First-principles data

Crystal	Space group	System	Method	Remark	Result
B-Nb2O5	C2/c	Ir on Nb's site, in the growth that favours it most, with chemical potentials relative to the elements of -0.66 eV for Ir and -7.36 eV for Nb	r2SCAN with HSE06 band edges	not checked against measurements	defect formation energy at the valence band maximum (q = +4) -3.36 eV; defect formation energy at the valence band maximum (q = +3) -2.64 eV; defect formation energy at the valence band maximum (q = +2) -1.63 eV; defect formation energy at the valence band maximum (q = +1) -0.45 eV; defect formation energy at the valence band maximum (q = 0) 1.48 eV; defect formation energy at the valence band maximum (q = -1) 3.84 eV
cubic Zn4SeS3	#215	Ce_Zn center, chemically ordered alloy, growth conditions giving the lowest formation energy, Δμ(Ce) = -3.15 eV, Δμ(Zn) = -0.01 eV with respect to elemental Ce and Zn	r2SCAN with HSE06 band edges	not checked against measurements	defect formation energy at the valence band maximum (q = +2) 0.01 eV; defect formation energy at the valence band maximum (q = +1) 0.12 eV; defect formation energy at the valence band maximum (q = 0) 2.92 eV; defect formation energy at the valence band maximum (q = -1) 6.05 eV; defect formation energy at mid-gap 1.64 eV
triclinic Ge4Se3S	#2	K_Ge center, an ordered alloy, on the 2i site with 1 S + 2 Se neighbours at a mean 2.53 Å, with chemical potentials relative to the elements of 0 eV for K and 0 eV for Ge	r2SCAN+rVV10 with HSE06 band edges	not checked against measurements	defect formation energy at the valence band maximum (q = -1) -1.29 eV; defect formation energy at mid-gap -2.02 eV
AlSb	-	Se_Sb center, under the most favourable growth conditions for the dopant, Δμ_Se = -1.65 eV and Δμ_Sb = -0.48 eV relative to the elemental phases	r2SCAN+rVV10 with HSE06 band edges	not checked against measurements	defect formation energy at the valence band maximum (q = +1) -0.12 eV; defect formation energy at the valence band maximum (q = 0) 1.44 eV; defect formation energy at mid-gap 0.75 eV
orthorhombic Si2CN4	#41	Pb_C center, for atomic reservoirs at Δμ(Pb) = 0 eV and Δμ(C) = 0 eV, zero being the pure element	r2SCAN with HSE06 band edges	the host itself is unstable; the chemical potentials are unsure; not converged with the cell's size; an unsure finite-size correction; not checked against measurements	defect formation energy at the valence band maximum (q = -3) 16.86 eV
Al4Sb3As	P-43m	Se on Sb's site, an ordered alloy, in the growth that favours it most, with chemical potentials relative to the elements of -1.65 eV for Se and -0.48 eV for Sb	r2SCAN+rVV10 with HSE06 band edges + a hydrogenic model with r2SCAN's band mass	not checked against measurements	defect formation energy at the valence band maximum (q = 0) 1.07 eV
stibnite Sb2S3	Pnma	Sc on Sb's site, on the 4c site with 5 S neighbours at a mean 2.70 Å, in the growth that favours it most, with chemical potentials relative to the elements of -4.75 eV for Sc and 0 eV for Sb	r2SCAN+rVV10 with HSE06 band edges	not checked against measurements	defect formation energy at the valence band maximum (q = +2) -0.18 eV; defect formation energy at the valence band maximum (q = 0) 0.64 eV; defect formation energy at the valence band maximum (q = -1) 2.15 eV; defect formation energy at the valence band maximum (q = -2) 3.51 eV; defect formation energy at mid-gap 0.64 eV
α-quartz GeO2	#152	Pb_Ge center, under the most favourable growth conditions for the dopant, Δμ_Pb = -1.85 eV and Δμ_Ge = -3.08 eV relative to the elemental phases	r2SCAN with HSE06 band edges	not converged with the cell's size; not checked against measurements	defect formation energy at the valence band maximum (q = +2) 1.42 eV; defect formation energy at the valence band maximum (q = 0) 2.38 eV; defect formation energy at the valence band maximum (q = -1) 6.76 eV; defect formation energy at the valence band maximum (q = -2) 10.70 eV; defect formation energy at mid-gap 2.38 eV
ferroelectric orthorhombic ZrO2	-	Zn_Zr center, under the most favourable growth conditions for the dopant, Δμ_Zn = -2.18 eV and Δμ_Zr = -8.99 eV relative to the elemental phases	r2SCAN with HSE06 band edges	not checked against measurements	defect formation energy at the valence band maximum (q = +2) 1.53 eV; defect formation energy at the valence band maximum (q = +1) 2.59 eV; defect formation energy at the valence band maximum (q = 0) 3.42 eV; defect formation energy at the valence band maximum (q = -2) 6.00 eV; defect formation energy at mid-gap 0.50 eV
orthorhombic MgZnO2	#26	Na_i center, atomically ordered alloy, growth limit most favourable to defect formation, sodium chemical potential of -0.66 eV measured from the element	r2SCAN with HSE06 band edges + a hydrogenic model with r2SCAN's band mass	a lower state may be missing; the host itself is unstable; the chemical potentials are unsure; not checked against measurements	defect formation energy at the valence band maximum (q = 0) 2.68 eV
cubic MgZn3Se4	#215	Sb_Zn center, chemically ordered alloy, growth conditions giving the lowest formation energy, Δμ(Sb) = 0 eV, Δμ(Zn) = -1.21 eV with respect to elemental Sb and Zn	r2SCAN with HSE06 band edges	an unsure finite-size correction; not checked against measurements	defect formation energy at the valence band maximum (q = +3) -0.20 eV
cubic BAs	F-43m	Rh on B's site, in the growth that favours it most, with chemical potentials relative to the elements of -1.96 eV for Rh and -0.24 eV for B	r2SCAN with HSE06 band edges + a polaron self-interaction correction	not checked against measurements	defect formation energy at the valence band maximum (q = +1) 3.39 eV